First-principles data

According to HSE06, neutral antisite zinc on the sodium sublattice (ZnNa) in post-perovskite NaZnF3 (30-atom cell) has a calculated largest gap near EF of 4.565 eV, a calculated electronic gap between occupied and empty levels of 0.480 eV, a total magnetic moment per cell of 1 Bohr magnetons and a maximum local spin moment of 0.392 Bohr magnetons. According to r2SCAN, a neutral copper interstitial (Cu_i) in Sr2CdO3 (space group Immm, #71) (30-atom cell) has a calculated largest gap near EF of 2.271 eV and a calculated electronic gap between occupied and empty levels of 0.000 eV. At the HSE06 level, a neutral selenium-site vacancy (VSe) (next to 3 Mg and 3 Pb) in MgPbSe2 (space group P-1, #2) (32-atom cell) shows a calculated largest gap near EF of 0.527 eV and a calculated electronic gap between occupied and empty levels of 0.448 eV. According to HLE16, a neutral native oxygen interstitial (O_i) in ZnO (space group P3m1, #156) (30-atom cell) has a calculated largest gap near EF of 2.559 eV and a calculated electronic gap between occupied and empty levels of 2.559 eV. In experiments on undoped ZnO (phase not stated), the band gap is 3.37 eV (intrinsic ZnO).